{"compound": "Ag2In3Bi", "space_group": "Fmm2", "system": "neutral bismuth monovacancy, relative to the pure elements, supercell of 36 atoms", "method": "DFT (PBEsol)", "E_form [eV]": 0.60}
{"compound": "Ga4Te2SeS", "system": "sheet", "method": "DFT (PBEsol)", "electron affinity [eV]": 3.97}
{"compound": "Zn2In3", "space_group": "P4/mbm", "method": "DFT (PBEsol)", "cell volume per atom [Å^3/atom]": 21.3}
{"compound": "chalcopyrite AgInS2", "system": "iridium dopant on an indium site, 1-in-8 replacement", "method": "DFT (PBEsol)", "substitution energy [eV]": 2.83}
{"compound": "HfPd14Ag", "space_group": "P4/mmm", "system": "neutral hafnium antisite on the palladium site (site 2 of 5), simulation box of 32 atoms", "method": "DFT (PBEsol)", "remark": "doubtful", "electronic density of states near the Fermi level (within about 0.4 eV) [states/eV per atom]": 0.967}
{"compound": "V4SbSe8", "space_group": "F-43m", "method": "HSE06 hybrid DFT", "calculated bandgap energy [eV]": 0.00}
{"compound": "TaNb3C2N2", "space_group": "P-6m2", "system": "neutral Nb vacancy (next to 3 C and 3 N), 32-atom cell, from the pure elements", "method": "r2SCAN meta-GGA", "E_form [eV]": 3.48}
{"compound": "MnFe2Ni4Ga", "space_group": "Amm2", "method": "DFT-LDA", "net magnetization [Bohr magnetons per atom]": 1.17}
{"compound": "Mo2Se3Te", "space_group": "R3m", "system": "neutral molybdenum monovacancy (next to 6 Se), simulation box of 24 atoms", "method": "rev-vdW-DF2", "remark": "doubtful: the moment doesn't fit the electron count, so bands are partly filled on this k-mesh", "calculated E_LUMO − E_HOMO [eV]": 0.000}
{"compound": "MgY2 (001)", "space_group": "Cmcm", "system": "8.1 Å thick film", "method": "r2SCAN+D3(BJ)-ATM", "vacuum work function [eV]": 3.48}
{"compound": "Sc3InAl4N8", "space_group": "Cm", "system": "neutral Sc vacancy (site 1 of 3), 32-atom cell", "method": "r2SCAN meta-GGA", "mean outward relaxation of the nearest neighbours around the defect [Å]": 0.144, "largest host-atom relaxation distance [Å]": 0.175}
{"compound": "TaAl2", "space_group": "Pnma", "method": "r2SCAN meta-GGA", "unit cell dimension a [Å]": 5.672, "b-axis length [Å]": 3.827, "c-axis lattice parameter [Å]": 8.848}
{"compound": "RhNi3Ge4", "space_group": "Pm", "system": "neutral rhodium monovacancy, simulation box of 32 atoms", "method": "r2SCAN meta-GGA", "mean outward relaxation of the nearest neighbours around the defect [Å]": -0.060, "largest host-atom relaxation distance [Å]": 0.235}
{"compound": "Ba4Bi2S", "space_group": "I4/mmm", "method": "SOGGA", "hole eff. mass (directional harmonic avg.) [m_e]": 0.406}
{"compound": "Zn2InAsN4", "space_group": "Pmn21", "method": "PET-MAD-S 1.6 (machine-learned potential)", "cell volume per atom [Å^3/atom]": 12.4}
{"compound": "ScPdAuAg", "space_group": "I-4m2", "system": "neutral silver antisite on the scandium site, relative to the pure elements, supercell of 32 atoms", "method": "PET-OMat-S (machine-learned potential)", "E_form [eV]": 1.80}
{"compound": "Ti2Pt3Zn (100)", "space_group": "C2/m", "system": "12.3 Å thick film", "method": "r2SCAN+rVV10", "electronic density of states near the Fermi level (within about 0.2 eV) [states/eV per atom]": 0.559, "spin polarization around the Fermi energy [%]": 20.71, "maximum site-projected spin moment [μB]": 0.766}
{"compound": "Ir2O2F3", "space_group": "C2/c", "system": "(110) surface, 8.7 Å film", "method": "DFT (PBEsol)", "vacuum work function [eV]": 5.59}
{"compound": "Mo5WIr4Ni2", "space_group": "Cm", "method": "HSE06 hybrid DFT", "remark": "doubtful: it includes the strain energy of another functional's geometry", "E_f [eV atom⁻¹]": 0.01}
{"compound": "Zn2HgSe3", "space_group": "P1", "method": "PET-OMat-S+D3(BJ) (machine-learned potential)", "Hill-averaged shear modulus GH [GPa]": 23.42, "isotropic Young's modulus in the Voigt–Reuss–Hill (VRH) scheme [GPa]": 61.91, "max. Γ phonon freq. (computed cell) [1/cm]": 245.2, "polycrystalline Poisson's ratio ν (Hill average)": 0.322, "longitudinal acoustic velocity (polycrystalline average) [km s⁻¹]": 3.545, "transverse sound velocity vt of the polycrystalline aggregate [km s⁻¹]": 1.817}
{"compound": "KBr2 (010)", "space_group": "C2/m", "system": "9.8 Å thick film", "method": "r2SCAN meta-GGA", "E_vac − E_VBM [eV]": 6.27}
{"compound": "Au2GeBi2 (010)", "space_group": "P-1", "system": "12.0 Å thick film", "method": "DFT-LDA", "remark": "doubtful: it includes the strain energy of another functional's geometry", "surface energy σ [J m-2]": 0.85}
{"compound": "YPt2Ge", "space_group": "P63/mmc", "system": "palladium dopant on a platinum site, 1-in-16 replacement", "method": "r2SCAN meta-GGA", "electronic density of states near the Fermi level (within about 0.4 eV) [states/eV per atom]": 0.369}
{"compound": "Al3PAsSb", "space_group": "C2221", "system": "Ga substituting for Al (next to 2 P and 2 Sb), 1 in 12", "method": "DFT (PBEsol)", "substitution energy [eV]": 0.18}
{"compound": "α-CaB2H8", "space_group": "Fddd", "system": "neutral boron monovacancy, simulation box of 44 atoms", "method": "AM05", "calculated maximum gap around the Fermi energy [eV]": 4.129, "calculated E_LUMO − E_HOMO [eV]": 0.477}
{"compound": "palmierite-type Sr3V2O8", "system": "tantalum dopant on a vanadium site, 1-in-4 replacement", "method": "r2SCAN meta-GGA", "unit cell dimension a [Å]": 5.705, "c-axis lattice parameter [Å]": 20.15, "average of the 4 shortest interatomic distances from the doping site [Å]": 1.842, "ΔV_atom/V_atom [%]": 3.041}
{"compound": "luberoite (Pt5Se4)", "method": "GFN1-xTB (tight binding)", "electronic density of states near the Fermi level (within about 0.4 eV) [states/eV per atom]": 0.381}
{"compound": "In3GaBi4", "space_group": "P-43m", "system": "zinc dopant on a gallium site, 1-in-4 replacement", "method": "DFT-LDA", "electronic density of states near the Fermi level (within about 0.4 eV) [states/eV per atom]": 0.452}
{"compound": "Cs3Rb2AuBiSb", "space_group": "R3m", "method": "r2SCAN meta-GGA", "elastic-constant Debye temperature TD [K]": 106.9}
{"compound": "CsTe4", "space_group": "P21/c", "system": "neutral Te interstitial, 40-atom cell, Cs-rich", "method": "HSE06 hybrid DFT", "remark": "doubtful: it includes the strain energy of another functional's geometry", "E_form [eV]": 1.51}
{"compound": "β-tridymite SiO2", "space_group": "P63/mmc", "method": "DFT-LDA", "remark": "doubtful: it includes the strain energy of another functional's geometry", "E_f [eV atom⁻¹]": -3.13, "measured": "SiO2 (phase not stated): formation enthalpy = -908.3 kJ/mol, or -3.138 eV/atom (298 K)"}
{"compound": "SrAu2Ag2", "space_group": "I4/mmm", "method": "DFT (PBEsol)", "remark": "without LO-TO splitting", "ω_max(Γ) [1/cm]": 146}